Relaxed structures from a DFT study of an O vacancy in amorphous Ga-Zn oxide (Ga:Zn = 5:1)

They can include metastable forms and reference structures, such as a clean host or a free molecule. Learned potentials proposed many of the starting structures, and made any amorphous part.

A periodic cell (Ga60O101Zn12, charge +2), relaxed in r2SCAN:
173
Lattice="12.7802 0 0 0 12.7802 0 0 0 12.7802" pbc="T T T"
O 9.889 12.532 0.097
Ga 9.258 10.729 0.23
O 3.058 11.529 0.214
O 0.751 2.409 0.34
O 3.226 1.54 0.473
O 10.905 4.48 0.578
Zn 8.426 7.296 0.608
Ga 5.093 8.762 0.577
O 5.924 12.7 0.61
O 6.741 4.253 0.743
Ga 6.015 6 0.73
Ga 11.816 2.854 0.834
O 3.173 4.631 0.917
Ga 4.174 0.093 0.993
O 9.352 9.041 1.002
O 0.667 9.741 0.961
O 8.391 1.602 1.211
O 4.569 7.016 1.296
O 1.776 7.202 1.282
Zn 2.293 3.007 1.493
Ga 1.853 10.962 1.619
O 11.835 7.262 1.677
O 8.313 11.644 1.83
O 11.216 1.454 1.901
Ga 7.476 3.067 1.917
Ga 3.097 6.124 1.934
Ga 9.695 0.289 2.017
O 1.276 12.69 2.008
Ga 0.517 8.285 2.056
Ga 6.869 0.159 2.18
O 7.041 6.601 2.224
O 5.404 9.564 2.205
Ga 11.307 5.485 2.279
Ga 10.294 8.155 2.258
O 9.584 6.42 2.351
O 12.339 3.905 2.487
O 11.004 11.703 2.536
Ga 12.366 0.171 2.651
O 6.237 1.895 2.681
O 3.947 12.402 2.731
O 8.539 3.984 3.109
O 2.528 10.175 3.18
Zn 6.293 8.112 3.267
Ga 4.353 10.668 3.251
O 2.067 2.513 3.422
Ga 8.159 5.777 3.516
Zn 7.945 10.665 3.521
Zn 2.5 0.572 3.687
O 9.046 0.952 3.702
O 2.84 5.85 3.691
O 6.489 11.955 3.743
O 10.842 8.968 3.8
O 0.701 8.245 3.899
O 7.997 8.832 3.923
Ga 0.096 2.902 3.959
Zn 9.606 2.745 4.094
O 12.553 1.099 4.234
O 4.536 3.727 4.226
O 11.58 6.007 4.219
Ga 10.949 10.817 4.166
Ga 5.603 2.215 4.393
O 5.035 7.392 4.567
Ga 1.931 6.992 4.74
O 12.602 11.285 4.718
Ga 2.75 3.631 4.913
O 6.733 5.23 4.914
Ga 4.901 5.521 4.857
Ga 11.88 7.723 4.861
Zn 1.439 10.19 4.956
O 4.812 10.36 5.04
O 9.352 11.155 4.964
O 4.567 0.81 5.063
O 11.109 3.361 5.08
O 0.931 4.092 5.124
O 8.873 6.576 5.152
Ga 8.723 0.167 5.332
O 7.108 2.028 5.443
Ga 8.948 8.446 5.457
Ga 5.633 12.076 5.499
O 1.981 12.578 5.468
Ga 12.232 5.037 5.688
Ga 4.445 8.675 5.747
Ga 0.111 0.083 5.846
O 2.609 8.382 5.787
O 0.537 6.765 5.997
O 3.468 5.25 6.053
O 10.712 8.263 6.249
O 7.315 12.191 6.343
Ga 7.861 5.636 6.359
O 9.907 0.975 6.478
O 2.951 2.518 6.491
Ga 3.289 0.617 6.557
O 12.767 1.793 6.782
Ga 11.065 2.615 6.813
O 8.024 9.155 6.929
O 0.662 9.743 6.925
Ga 7.071 2.79 7.059
O 8.43 4.096 7.159
O 4.614 12.204 7.193
Ga 1.286 8.067 7.287
O 11.876 12.126 7.335
O 11.692 4.477 7.369
O 4.987 8.37 7.435
Ga 7.888 10.934 7.53
O 5.58 3.826 7.596
Ga 3.719 4.283 7.606
O 7.103 6.579 7.777
Ga 1.353 2.272 7.896
Ga 10.963 8.02 8.074
Ga 10.382 0.201 8.2
O 2.224 0.617 8.179
Ga 6.756 8.465 8.226
Ga 12.472 10.64 8.22
O 2.111 3.917 8.408
O 10.388 2.216 8.525
O 12.677 7.412 8.465
O 7.559 2.018 8.638
O 6.471 10.42 8.631
Ga 6.147 5.253 8.722
O 9.155 11.576 8.691
O 10.15 6.564 8.82
O 2.391 7.752 8.766
Ga 5.027 11.551 8.848
O 4.369 5.668 8.872
Ga 4.186 7.511 8.915
O 10.982 9.644 8.888
Ga 11.515 5.311 9.01
Zn 8.863 3.53 9.092
O 0.342 2.537 9.642
Ga 2.008 12.276 9.635
O 0.648 11.056 9.737
O 5.716 8.028 9.846
O 8.261 8.62 9.775
O 3.468 10.985 9.79
O 11.153 0.328 9.955
O 7.428 4.884 9.955
Zn 8.625 6.655 10.031
Ga 1.064 7.114 9.976
Ga 9.529 10.208 10.043
Ga 6.673 1.369 10.061
Ga 11.377 2.244 10.133
Ga 1.387 3.97 10.125
O 0.252 5.424 10.126
O 10.547 4.175 10.192
O 5.516 12.732 10.158
O 2.381 0.672 10.973
O 5.648 2.616 10.978
O 7.947 0.599 11.133
O 2.854 3.635 11.1
Ga 6.839 9.001 11.068
Zn 3.841 1.95 11.307
O 2.542 6.488 11.252
O 0.69 8.395 11.271
Zn 0.016 10.196 11.547
O 8.142 10.464 11.512
O 10.767 10.554 11.492
Ga 6.697 4.024 11.584
Ga 3.788 10.577 11.55
Ga 11.279 12.46 11.649
O 8.489 3.309 11.714
Zn 6.714 11.946 11.739
O 5.367 5.422 11.81
Ga 9.818 4.628 11.905
Ga 3.563 5.091 11.903
O 9.005 6.258 11.889
O 5.58 10.233 11.879
O 10.9 2.009 11.962
Ga 9.025 1.556 12.226
O 0.176 12.2 12.307
Ga 2.037 7.869 12.384
O 3.482 8.962 12.403
Ga 1.449 0.762 12.595
O 6.643 7.902 12.637

A periodic cell (Ga60O101Zn12, charge +2), relaxed in HSE06:
173
Lattice="12.7802 0 0 0 12.7802 0 0 0 12.7802" pbc="T T T"
O 9.89 12.529 0.098
Ga 9.26 10.733 0.227
O 3.057 11.514 0.218
O 0.743 2.397 0.345
O 3.214 1.525 0.468
O 10.913 4.474 0.572
Zn 8.43 7.307 0.601
Ga 5.098 8.752 0.576
O 5.911 12.702 0.616
Ga 6.015 5.992 0.733
Ga 11.812 2.849 0.834
O 6.736 4.247 0.751
O 3.157 4.636 0.928
Ga 4.161 0.083 0.989
O 9.368 9.047 1.002
O 0.683 9.729 0.968
O 8.397 1.609 1.213
O 4.576 7.007 1.291
O 1.78 7.197 1.277
Zn 2.289 2.996 1.494
Ga 1.854 10.954 1.63
O 11.837 7.25 1.67
O 8.309 11.654 1.827
O 11.209 1.453 1.899
Ga 7.47 3.059 1.923
Ga 3.101 6.131 1.935
Ga 9.685 0.293 2.019
Ga 0.518 8.271 2.049
O 1.26 12.671 2.014
Ga 6.853 0.147 2.184
O 7.051 6.606 2.211
Ga 10.302 8.145 2.25
O 5.386 9.547 2.207
Ga 11.307 5.481 2.273
O 9.591 6.416 2.354
O 12.325 3.899 2.489
O 10.997 11.712 2.535
Ga 12.356 0.174 2.65
O 6.245 1.884 2.694
O 3.939 12.395 2.722
O 8.525 3.982 3.113
O 2.53 10.193 3.197
Zn 6.296 8.107 3.275
Ga 4.36 10.67 3.252
O 2.054 2.496 3.424
Ga 8.152 5.773 3.505
Zn 7.949 10.666 3.52
Zn 2.481 0.556 3.678
O 9.042 0.951 3.713
O 2.915 5.915 3.707
O 6.467 11.93 3.729
O 10.866 8.962 3.777
O 0.703 8.218 3.88
O 8.002 8.834 3.931
Ga 0.095 2.901 3.954
Zn 9.601 2.75 4.098
Ga 10.949 10.802 4.145
O 12.563 1.098 4.229
O 4.502 3.702 4.232
O 11.574 6.002 4.222
Ga 5.579 2.204 4.396
O 5.062 7.401 4.601
Ga 1.931 7.02 4.733
O 12.575 11.291 4.729
Ga 4.851 5.522 4.824
Ga 11.887 7.718 4.848
O 6.689 5.23 4.888
O 9.362 11.148 4.948
Ga 2.741 3.573 4.95
Zn 1.484 10.312 5.002
O 4.803 10.365 5.042
O 4.557 0.784 5.059
O 11.114 3.35 5.084
O 0.936 4.102 5.1
O 8.833 6.566 5.149
Ga 8.759 0.144 5.334
O 7.054 2.042 5.471
Ga 8.936 8.428 5.464
Ga 5.642 12.072 5.495
O 1.965 12.505 5.462
Ga 12.242 5.039 5.681
Ga 0.089 0.08 5.845
O 2.623 8.375 5.802
Ga 4.45 8.684 5.754
O 0.541 6.776 5.989
O 3.461 5.209 6.059
O 10.706 8.246 6.232
Ga 7.799 5.635 6.337
O 7.33 12.178 6.321
Ga 3.276 0.559 6.546
O 9.919 0.965 6.484
O 2.882 2.427 6.465
O 12.774 1.782 6.781
Ga 11.087 2.611 6.814
O 8.03 9.16 6.933
O 0.694 9.771 6.931
Ga 7.033 2.803 7.077
O 8.377 4.118 7.165
O 4.623 12.19 7.193
Ga 1.303 8.09 7.279
O 11.88 12.127 7.348
O 11.697 4.481 7.358
O 4.992 8.408 7.445
Ga 7.893 10.938 7.527
O 5.562 3.845 7.649
Ga 3.74 4.369 7.656
O 7.086 6.594 7.768
Ga 1.389 2.243 7.87
Ga 10.982 8.024 8.057
Ga 10.389 0.199 8.202
O 2.217 0.572 8.171
Ga 6.763 8.479 8.228
Ga 12.479 10.642 8.221
O 2.162 3.873 8.412
O 10.392 2.223 8.517
O 12.7 7.455 8.454
O 7.542 2.033 8.648
O 6.484 10.431 8.628
Ga 6.165 5.281 8.743
O 9.161 11.575 8.686
O 10.183 6.574 8.826
O 2.4 7.769 8.768
O 4.388 5.721 8.885
Ga 4.194 7.559 8.918
O 10.982 9.647 8.868
Ga 5.035 11.551 8.85
Ga 11.516 5.297 9.004
Zn 8.857 3.534 9.079
O 0.341 2.546 9.617
Ga 2.015 12.262 9.642
O 0.654 11.049 9.736
O 5.725 8.057 9.847
O 8.271 8.631 9.784
O 3.483 10.987 9.805
O 11.148 0.337 9.955
O 7.432 4.903 9.975
Zn 8.665 6.674 10.046
Ga 1.067 7.128 9.966
Ga 9.532 10.208 10.034
Ga 6.673 1.374 10.071
Ga 11.382 2.246 10.123
Ga 1.391 3.965 10.102
O 0.273 5.428 10.076
O 10.55 4.174 10.19
O 5.532 12.729 10.152
O 2.377 0.67 10.968
O 5.649 2.615 10.987
O 7.945 0.614 11.145
O 2.838 3.648 11.109
Ga 6.847 9.012 11.075
Zn 3.829 1.966 11.312
O 2.531 6.486 11.258
O 0.691 8.39 11.272
Zn 0.007 10.193 11.532
O 8.143 10.469 11.517
O 10.762 10.562 11.477
Ga 6.695 4.022 11.591
Ga 3.797 10.568 11.56
Ga 11.272 12.466 11.646
O 8.489 3.32 11.725
Zn 6.715 11.954 11.744
O 5.357 5.406 11.826
Ga 9.825 4.626 11.904
Ga 3.549 5.096 11.917
O 9.039 6.264 11.895
O 5.583 10.23 11.892
O 10.895 2.012 11.952
Ga 9.026 1.568 12.23
O 0.169 12.208 12.295
Ga 2.037 7.87 12.383
O 3.49 8.95 12.397
Ga 1.441 0.763 12.58
O 6.646 7.901 12.63

A periodic cell (Ga60O102Zn12), relaxed in r2SCAN:
174
Lattice="12.7802 0 0 0 12.7802 0 0 0 12.7802" pbc="T T T"
O 9.887 12.527 0.072
Ga 9.278 10.713 0.211
O 3.005 11.568 0.204
O 0.734 2.41 0.334
O 3.219 1.579 0.461
O 10.939 4.475 0.588
Zn 8.222 7.314 0.559
Ga 5.12 8.644 0.563
O 5.891 12.711 0.604
Ga 11.81 2.838 0.847
O 6.932 4.165 0.809
O 2.79 4.737 0.797
Ga 4.138 0.117 0.988
O 9.36 9.025 0.973
O 0.558 9.801 1.012
O 4.518 7.021 1.123
O 8.447 1.595 1.177
Ga 5.785 5.6 1.239
O 1.954 7.37 1.373
Zn 2.247 3.057 1.505
Ga 1.796 10.99 1.609
O 11.907 7.243 1.7
O 8.289 11.628 1.817
O 11.204 1.437 1.907
Ga 9.67 0.278 1.994
Ga 7.549 2.977 2.012
Ga 3.179 6.033 2.06
Ga 0.58 8.299 2.087
O 1.257 12.703 2.072
Ga 6.812 0.058 2.189
O 7.111 6.649 2.167
Ga 10.321 8.108 2.18
O 5.386 9.562 2.156
Ga 11.359 5.471 2.318
O 9.652 6.378 2.377
O 12.316 3.858 2.529
O 10.97 11.686 2.516
Ga 12.333 0.15 2.683
O 6.29 1.802 2.737
O 4.759 5.086 2.698
O 3.95 12.391 2.72
O 8.603 3.955 3.152
O 2.483 10.184 3.153
Ga 4.309 10.623 3.205
Zn 6.238 8.086 3.254
O 2.065 2.507 3.429
Ga 8.215 5.779 3.496
Zn 7.94 10.641 3.523
O 2.264 5.72 3.601
Zn 2.478 0.549 3.693
O 9.061 0.941 3.7
O 10.707 8.931 3.8
O 6.482 11.91 3.774
Ga 0.115 2.892 4.004
O 0.633 8.339 3.956
O 7.886 8.831 3.979
Zn 9.713 2.702 4.062
Ga 10.874 10.796 4.147
O 11.621 5.995 4.243
O 12.525 1.095 4.255
Ga 5.637 1.985 4.462
Ga 4.978 5.343 4.536
O 4.938 7.321 4.471
O 4.602 3.432 4.652
O 12.517 11.278 4.708
Ga 1.865 6.976 4.757
O 6.817 5.244 4.853
Ga 11.839 7.733 4.859
Ga 2.747 3.573 4.96
Zn 1.4 10.234 4.957
O 4.776 10.258 4.982
O 9.301 11.181 4.965
O 4.554 0.625 5.098
O 11.112 3.373 5.121
O 8.931 6.603 5.151
O 0.911 3.978 5.271
Ga 8.625 0.232 5.356
Ga 8.958 8.473 5.432
O 1.921 12.457 5.439
O 7.173 1.905 5.508
Ga 5.592 11.901 5.54
Ga 12.262 5.045 5.726
Ga 4.426 8.565 5.698
O 2.588 8.338 5.798
Ga 0.054 0.057 5.856
O 3.481 5.255 5.893
O 0.489 6.78 6.051
Ga 7.885 5.662 6.323
O 10.72 8.306 6.267
O 2.816 2.328 6.438
O 7.264 12.141 6.37
O 9.87 0.984 6.501
Ga 3.237 0.471 6.554
O 12.704 1.742 6.827
Ga 11.046 2.635 6.843
O 8.048 9.176 6.934
O 0.689 9.789 6.947
Ga 7.096 2.838 7.046
O 8.447 4.137 7.166
O 4.527 12.017 7.189
Ga 1.279 8.098 7.292
O 11.838 12.093 7.339
O 11.684 4.501 7.401
O 5.008 8.406 7.396
Ga 3.773 4.456 7.528
O 5.602 3.869 7.6
Ga 7.907 10.938 7.564
O 7.126 6.601 7.739
Ga 1.395 2.268 7.791
Ga 10.967 8.041 8.087
Ga 10.387 0.221 8.206
O 2.153 0.547 8.152
Ga 6.777 8.469 8.193
O 2.178 3.94 8.293
Ga 12.479 10.648 8.254
O 12.694 7.492 8.522
O 7.584 2.099 8.638
O 10.38 2.241 8.559
Ga 6.183 5.3 8.716
O 6.492 10.441 8.681
O 9.164 11.614 8.709
O 4.4 5.749 8.814
O 2.41 7.806 8.756
O 10.172 6.593 8.861
Ga 4.204 7.591 8.903
O 10.977 9.667 8.89
Ga 5.02 11.557 8.887
Ga 11.553 5.35 9.037
Zn 8.873 3.581 9.156
O 0.383 2.585 9.58
Ga 1.978 12.276 9.638
O 5.75 8.039 9.81
O 8.29 8.675 9.75
O 3.423 11.012 9.769
O 0.62 11.054 9.79
O 11.204 0.343 9.949
O 5.411 0.148 10.026
Ga 6.657 1.467 10.03
Ga 1.467 4 10.018
O 7.415 4.98 10.004
Ga 1.122 7.17 10.011
Ga 11.433 2.27 10.124
O 0.337 5.459 10.088
Zn 8.638 6.733 10.089
Ga 9.558 10.24 10.051
O 10.609 4.213 10.22
O 2.378 0.707 10.946
O 5.686 2.676 11.022
O 2.937 3.671 10.985
Ga 6.828 9.194 10.96
O 7.934 0.666 11.092
O 2.647 6.547 11.194
Zn 3.872 1.967 11.257
O 0.794 8.405 11.355
O 5.593 10.511 11.536
O 8.203 10.569 11.463
O 10.817 10.552 11.505
Ga 3.784 10.654 11.533
O 8.537 3.34 11.627
Zn 0.039 10.17 11.647
Ga 11.304 12.466 11.648
Ga 6.727 4.082 11.665
Zn 6.737 12.062 11.708
O 10.924 2.002 11.946
Ga 9.848 4.669 11.926
Ga 3.55 5.103 11.932
O 9.059 6.306 11.922
O 5.359 5.317 12.089
Ga 9.044 1.589 12.191
O 3.588 9.027 12.334
O 0.193 12.233 12.337
Ga 2.194 7.85 12.428
O 6.715 8.242 12.54
Ga 1.461 0.803 12.562

A periodic cell (Ga60O101Zn12, charge +2), relaxed in r2SCAN:
173
Lattice="12.7802 0 0 0 12.7802 0 0 0 12.7802" pbc="T T T"
O 3.116 11.444 0.06
Ga 9.342 10.729 0.16
O 3.221 1.496 0.308
O 0.781 2.558 0.259
Zn 8.188 7.325 0.355
O 5.927 0 0.54
O 10.918 4.506 0.528
Ga 0.478 7.838 0.512
Ga 5.141 8.522 0.481
O 0.459 9.703 0.535
Ga 11.832 2.883 0.746
O 6.763 3.993 0.762
Ga 4.145 0.06 0.905
O 2.689 4.76 0.902
O 9.304 9.006 0.948
O 8.418 1.579 1.143
Ga 1.615 10.955 1.124
Ga 5.824 5.568 1.28
O 4.584 7.027 1.282
O 11.846 7.119 1.427
Zn 2.356 2.962 1.48
O 8.338 11.559 1.588
O 1.741 7.282 1.685
O 11.254 1.473 1.787
O 5.573 9.796 1.77
Ga 9.735 0.303 1.907
O 7.317 6.489 1.892
Ga 7.547 2.997 2.014
Ga 10.351 8.036 2.032
Ga 6.944 0.141 2.072
Ga 3.204 6.112 2.08
Ga 11.342 5.431 2.171
O 1.249 12.405 2.167
O 2.642 9.937 2.449
O 11.06 11.734 2.397
O 12.277 3.9 2.53
Ga 12.402 0.26 2.592
O 4.628 4.959 2.712
O 9.835 6.375 2.706
Zn 7.405 10.102 2.685
O 4.113 12.345 2.656
O 6.333 1.794 2.822
Ga 4.34 10.536 2.897
Ga 1.92 8.409 3.127
O 2.389 2.105 3.197
O 8.385 4.017 3.272
Ga 8.177 5.91 3.501
Zn 2.475 0.177 3.605
O 10.866 8.906 3.562
O 6.825 11.854 3.576
O 9.09 0.818 3.652
O 3.101 7.132 3.814
Ga 10.992 10.725 3.914
O 7.775 8.759 3.977
Ga 12.354 3.008 4.129
O 12.523 1.176 4.198
O 0.725 8.839 4.41
Zn 9.072 2.651 4.487
Ga 5.039 5.005 4.49
O 12.145 6.138 4.462
Ga 5.726 1.932 4.559
O 6.583 5.917 4.631
Ga 11.951 7.898 4.733
O 4.887 10.277 4.669
Ga 2.642 2.894 4.795
O 4.511 3.278 4.883
O 9.45 10.771 4.886
O 12.281 11.472 4.932
O 1.048 3.903 4.997
O 10.782 3.301 5.127
Zn 6.512 7.798 5.052
Ga 5.869 11.815 5.13
Ga 8.84 12.513 5.104
O 2.39 11.816 5.164
O 8.903 6.823 5.306
Ga 9.1 8.845 5.312
O 4.858 0.528 5.365
O 7.293 2.356 5.463
Zn 1.085 10.474 5.514
Ga 2.907 6.997 5.614
Ga 11.943 0.289 5.854
Ga 0.203 5.314 5.867
O 3.932 5.537 5.959
O 10.883 8.511 6.123
O 2.583 1.768 6.208
O 7.378 12.093 6.21
O 10.047 0.58 6.289
O 2.839 8.652 6.414
Ga 4.299 9.722 6.362
Ga 3.241 0.012 6.467
O 1.371 6.569 6.544
O 5.594 8.45 6.595
O 12.566 1.89 6.718
Ga 11.088 3.039 6.924
Ga 8.788 6.048 6.938
O 8.302 9.229 6.991
Ga 7.221 3.141 7.084
O 8.757 4.244 7.244
O 4.387 11.383 7.179
O 11.941 4.68 7.292
O 0.551 9.697 7.25
Ga 7.966 10.974 7.528
O 5.716 4.102 7.612
Ga 3.897 4.619 7.608
O 11.904 12.24 7.599
Ga 1.374 1.946 7.671
Ga 1.363 8.119 7.686
O 7.29 6.703 7.873
Ga 10.957 8.165 7.918
O 2.042 0.189 7.995
O 2.412 3.658 8.096
Ga 6.77 8.521 8.069
Ga 10.347 0.278 8.266
O 9.987 6.615 8.373
Ga 12.383 10.723 8.413
O 10.404 2.239 8.466
O 12.502 7.322 8.545
O 6.517 10.437 8.529
O 7.677 2.213 8.581
O 9.133 11.687 8.745
Ga 6.16 5.547 8.778
Ga 11.716 5.572 8.918
O 4.364 5.899 8.924
O 10.934 9.654 8.962
Ga 5.059 11.493 9.016
O 2.328 7.969 9.246
Zn 8.876 3.643 9.298
O 0.445 2.49 9.397
O 5.206 0.465 9.473
Ga 1.971 12.153 9.629
O 5.654 8.173 9.654
O 8.281 8.74 9.733
O 3.375 10.947 9.731
Ga 1.628 3.845 9.803
Ga 6.656 1.487 9.876
O 11.171 0.403 10.028
O 10.683 4.403 10.041
O 0.525 5.297 9.958
Zn 8.633 6.813 9.996
Ga 9.492 10.268 10.042
O 0.549 11.004 9.966
Ga 11.5 2.295 10.053
O 7.375 5.091 10.053
Ga 3.988 7.482 10.123
Ga 1.243 6.941 10.371
O 2.35 0.78 10.716
Ga 6.785 9.285 10.824
O 5.72 2.696 10.905
O 7.906 0.728 11.004
Zn 3.97 1.867 10.959
O 2.945 3.571 10.991
O 5.641 10.828 11.001
O 2.832 6.445 11.214
Zn 12.664 9.821 11.385
Ga 3.86 10.497 11.441
O 8.572 3.406 11.535
O 0.161 7.856 11.492
O 8.205 10.613 11.461
O 10.806 10.556 11.509
Ga 6.688 4.09 11.633
Ga 11.445 12.403 11.654
Ga 9.927 4.725 11.795
O 9.235 6.411 11.779
O 3.927 8.742 11.825
Zn 6.9 12.091 11.81
O 10.93 2.24 11.852
Ga 3.51 4.963 12.038
Ga 9.082 1.619 12.108
O 5.312 5.339 12.12
Ga 1.496 1.033 12.321
O 6.711 8.286 12.354
O 0.299 12.42 12.453
O 9.952 12.64 12.743

A periodic cell (Ga60O101Zn12, charge +2), relaxed in HSE06:
173
Lattice="12.7802 0 0 0 12.7802 0 0 0 12.7802" pbc="T T T"
O 3.096 11.444 0.068
Ga 9.332 10.72 0.163
O 3.203 1.485 0.315
O 0.756 2.54 0.281
Zn 8.197 7.37 0.252
O 10.886 4.492 0.51
Ga 0.406 7.839 0.534
Ga 5.127 8.523 0.475
O 0.442 9.7 0.551
O 5.905 12.755 0.557
Ga 11.804 2.871 0.738
O 6.628 3.895 0.743
Ga 4.127 0.054 0.913
O 2.676 4.765 0.891
O 9.301 8.986 0.947
O 8.384 1.515 1.112
Ga 1.605 10.946 1.137
Ga 5.746 5.529 1.192
O 4.541 7.015 1.224
O 11.757 7.108 1.42
Zn 2.343 2.963 1.474
O 8.341 11.539 1.596
O 7.298 6.407 1.702
O 1.671 7.274 1.702
O 11.223 1.469 1.779
O 5.555 9.764 1.788
Ga 9.716 0.286 1.904
Ga 7.478 2.901 1.944
Ga 6.926 0.083 2.081
Ga 11.276 5.419 2.129
Ga 3.169 6.126 2.062
Ga 10.291 8.037 2.102
O 1.222 12.399 2.166
O 11.052 11.747 2.404
O 12.218 3.915 2.537
O 2.634 9.928 2.452
Ga 12.384 0.276 2.589
O 4.605 4.984 2.684
Zn 7.388 10.065 2.708
O 4.094 12.327 2.656
O 6.317 1.734 2.838
O 9.794 6.362 2.784
Ga 4.334 10.525 2.908
O 8.428 3.918 3.112
Ga 1.908 8.407 3.128
O 2.374 2.109 3.196
Ga 8.093 5.751 3.238
O 10.964 8.922 3.541
Zn 2.459 0.178 3.593
O 6.801 11.806 3.571
O 9.068 0.8 3.652
O 3.083 7.121 3.79
Ga 11.016 10.73 3.909
O 7.877 8.755 3.973
Ga 12.333 3.033 4.135
O 12.497 1.2 4.186
Ga 5.059 4.993 4.441
Zn 9.07 2.644 4.452
O 6.676 5.804 4.498
O 0.777 8.822 4.465
Ga 5.727 1.935 4.574
O 12.135 6.162 4.551
O 4.875 10.293 4.676
Ga 2.631 2.886 4.793
O 4.502 3.28 4.841
Ga 11.979 7.922 4.768
O 9.492 10.786 4.898
O 12.303 11.487 4.916
O 1.042 3.907 4.995
O 10.765 3.293 5.147
Zn 6.772 7.643 5.137
Ga 5.873 11.811 5.135
Ga 8.872 12.512 5.119
O 2.379 11.854 5.171
O 4.885 0.53 5.394
O 7.286 2.436 5.446
Ga 9.115 8.915 5.399
O 8.776 6.993 5.548
Zn 1.099 10.492 5.522
Ga 2.941 6.99 5.59
Ga 11.96 0.292 5.847
Ga 0.233 5.321 5.901
O 4.017 5.567 5.93
O 10.919 8.556 6.146
O 2.612 1.778 6.216
O 7.393 12.11 6.199
O 10.076 0.571 6.293
O 2.923 8.611 6.441
Ga 4.388 9.666 6.359
Ga 3.261 0.005 6.47
O 1.445 6.539 6.565
O 5.72 8.428 6.57
O 12.59 1.882 6.713
Ga 11.121 3.03 6.931
Ga 7.227 3.18 7.083
Ga 8.815 6.078 7.066
O 8.332 9.325 7.062
O 4.392 11.344 7.167
O 8.75 4.278 7.297
O 11.963 4.67 7.311
O 0.604 9.699 7.262
O 5.73 4.145 7.614
Ga 3.916 4.663 7.589
Ga 7.954 11.05 7.574
O 11.93 12.227 7.59
Ga 1.397 1.951 7.664
Ga 1.417 8.117 7.677
Ga 11.012 8.177 7.93
O 2.074 0.206 8.004
O 2.431 3.697 8.074
O 7.35 6.733 8.067
Ga 6.81 8.562 8.099
Ga 10.39 0.276 8.269
O 10.056 6.63 8.437
Ga 12.41 10.716 8.412
O 10.418 2.229 8.457
O 12.55 7.319 8.526
O 7.659 2.216 8.56
O 6.517 10.478 8.556
Ga 6.152 5.545 8.833
O 9.157 11.719 8.771
Ga 11.728 5.57 8.931
O 4.368 5.929 8.919
O 10.956 9.663 8.97
Ga 5.031 11.499 9.002
Zn 8.863 3.623 9.307
O 2.329 7.998 9.264
O 5.193 0.47 9.409
O 0.451 2.516 9.368
O 5.631 8.236 9.65
Ga 1.966 12.165 9.631
O 3.367 10.964 9.742
Ga 6.636 1.475 9.84
Ga 1.628 3.873 9.767
O 8.278 8.781 9.758
O 11.211 0.414 10.025
Ga 11.511 2.308 10.046
O 10.694 4.369 10.042
O 0.524 5.316 9.972
Zn 8.612 6.839 9.979
Ga 9.498 10.281 10.046
O 0.556 11.008 9.968
O 7.35 5.026 10.088
Ga 3.982 7.521 10.125
Ga 1.235 6.968 10.374
O 2.323 0.784 10.728
Ga 6.763 9.336 10.818
O 5.694 2.659 10.884
O 7.886 0.738 10.982
Zn 3.932 1.881 10.955
O 2.913 3.585 10.978
O 5.624 10.866 11.012
O 2.828 6.466 11.2
Zn 12.659 9.83 11.396
Ga 3.853 10.517 11.447
O 0.15 7.861 11.507
O 8.201 10.633 11.469
O 10.796 10.559 11.511
O 8.561 3.388 11.57
Ga 6.656 4.036 11.624
O 9.25 6.402 11.729
Ga 11.437 12.407 11.653
O 10.921 2.228 11.841
Ga 9.909 4.709 11.77
O 3.923 8.765 11.823
Zn 6.897 12.112 11.819
Ga 3.471 4.976 12.018
Ga 9.077 1.595 12.094
O 5.28 5.311 12.076
Ga 1.479 1.023 12.337
O 6.688 8.32 12.332
O 0.283 12.418 12.454
O 9.943 12.63 12.734
